Computed values

| Formula | Space group | Case | Method | Remark | Result | experiment |
|---|---|---|---|---|---|---|
| Ba<sub>2</sub>Se<sub>3</sub>(010) slab | P-1 | slab thickness = 4.9 Å | PBEsol | - | γ<sub>surf</sub> 0.50 J/m² | - |
| Hf<sub>3</sub>VTe<sub>8</sub> | R-3m | - | r2SCAN+D3(BJ) | - | formation energy per atom -0.78 eV per atom | - |
| TaWMo<sub>2</sub>P<sub>4</sub> | P3m1 | - | PBEsol | without LO-TO splitting | highest phonon wavenumber at q = 0 (without LO–TO splitting) 449 cm-1 | - |
| ordered Hf<sub>0.5</sub>Zr<sub>1.5</sub>CrMn<sub>3</sub> | R3m | - | PBEsol | - | formation energy per atom -0.21 eV per atom | - |
| Pd<sub>2</sub>Al(001) slab | Pnma | slab thickness = 15.6 Å | LDA | doubtful: it includes the strain energy of another functional's geometry | γ<sub>surf</sub> 2.06 J/m² | - |
| α-germanium monotelluride | - | magnesium substitutional on germanium (MgGe), 1 out of 16 | HSE06 | - | theoretical maximum bandgap in the neighbourhood of the Fermi energy 0.907 eV; theoretical ε(lowest unoccupied) − ε(highest occupied) 0.907 eV | undoped GeTe (R3m): optical gap = 0.5 eV |
| PbBiO<sub>2</sub>F(010) slab | P2<sub>1</sub>/m | slab thickness = 7.7 Å | r2SCAN | - | conduction band minimum below the vacuum level 1.90 eV | - |
| Sc<sub>2</sub>Ni<sub>6</sub>B(111) slab | Fm-3m | slab thickness = 13.0 Å | HSE06 | - | electronic DOS in a window of about ±0.2 eV centered on the Fermi energy 0.353 states/eV per atom | - |
| Mg<sub>3</sub>La<sub>3</sub>Pd<sub>2</sub>In(10-10) slab | P-62m | slab thickness = 19.6 Å | r2SCAN | - | theoretical band gap 0.00 eV | - |
| Mn<sub>2</sub>SnS<sub>6</sub> | C2/m | isolated sheet, 2 monolayers | LDA | - | ionization potential (IP) 6.33 eV | - |
| ordered In<sub>1.5</sub>Ga<sub>0.5</sub>NAs(010) slab | Cm | slab thickness = 5.7 Å | PET-OMAD-S+D3(BJ) (machine-learned potential) | - | γ<sub>surf</sub> 1.05 J/m² | - |
| Ru6CoAg | P4/mmm | Zn substituting for Ag, 1 in 4 | LDA | doubtful: it includes the strain energy of another functional's geometry | substitution energy -1.32 eV | - |
| LiCaMgSiN<sub>3</sub> | C2/m | oxygen substitutional on nitrogen (ON) (4-fold site), 1 out of 12 | r2SCAN+rVV10 | - | total spin moment per cell 1 Bohr magnetons; largest local spin magnetic moment μ<sub>spin</sub> 0.068 Bohr magnetons | - |
| EuCdSn | P63mc | (10-10) surface, 12.7 Å film | PBEsol | doubtful | electronic DOS in a window of about ±0.2 eV centered on the Fermi energy 2.026 states/eV per atom | - |
| Pd<sub>6</sub>Ge<sub>2</sub>As | P31m | lead substitutional on germanium (PbGe), 1 out of 12 | HISS | - | electronic DOS in a window of about ±0.4 eV centered on the Fermi energy 0.190 states/eV per atom | - |
| 4H-zinc sulphide | P6<sub>3</sub>mc | zirconium substitutional on zinc (ZrZn) (site 2 of 2), 1 out of 16 | HSE06 | doubtful: it includes the strain energy of another functional's geometry | substitution energy 1.11 eV | - |